First-principles data

1. Sc2S2Te (Immm), +1.5% biaxial strain in the (001) plane: GW (G₀W₀@r2SCAN) calculated smallest valence-to-conduction band gap at the same k-point 2.547 eV